Computed values

Na2Cu4S3 (C2/m); HSE06 hybrid DFT; theoretical band gap 0.78 eV